With DFT-HSE06, we obtain for Hg₃MgO₂S₂ (space group C2) a directionally averaged hole effective mass (harmonic mean) of 0.257 mₑ and an excess enthalpy over a mechanical mixture of I4̄2d Hg₂OS and I4̄2d Mg₂OS of -11.97 meV/atom.
With DFT-HSE06, we obtain for Hf substituting for Zr in C15 ZrCo2 (space group Fd-3m) (1 in 8) (remark: doubtful: it includes the strain energy of another functional's geometry) a substitution energy of -0.12 eV.
With DFT-PBEsol, we obtain for Ti3TaC2As2 (space group P3m1) a mean density of states in a window of roughly ±0.4 eV centred on EF of 0.456 states/eV per atom.
With DFT-PBEsol, we obtain for the CoIrTi₆(100) surface (space group I4/mmm) (thickness t = 4.3 Å) a workfunction of 4.10 eV.